Calculated properties

When amorphous Zr58Hf27La15 oxynitride with 28% N is calculated with r2SCAN+rVV10 (remark: a learned potential made the glass), the harmonic heat capacity at 100 K is 0.147 kJ/(kg K), the harmonic heat capacity at 150 K is 0.221 kJ/(kg K), the harmonic heat capacity at 200 K is 0.278 kJ/(kg K), the harmonic heat capacity at 250 K is 0.319 kJ/(kg K), the harmonic heat capacity at 300 K is 0.349 kJ/(kg K) and the harmonic heat capacity at 400 K is 0.387 kJ/(kg K).

When glassy Y0.7Al0.11Zr0.1Hf0.09O1.324N0.181 is calculated with r2SCAN+rVV10 (remark: a learned potential made the glass), the harmonic heat capacity at 500 K is 0.496 kJ/(kg K) and the harmonic heat capacity at 600 K is 0.511 kJ/(kg K).

When glassy Si15Sb15Se70 (at.%) is calculated with r2SCAN+rVV10 (remark: a learned potential made the glass), the harmonic heat capacity at 500 K is 0.312 kJ/(kg K) and the harmonic heat capacity at 600 K is 0.315 kJ/(kg K).

We ran r2SCAN+rVV10 on glassy Ge48Te14Se38 (at.%) (remark: a learned potential made the glass) and found that its harmonic heat capacity at 500 K is 0.297 kJ/(kg K) and its harmonic heat capacity at 600 K is 0.298 kJ/(kg K).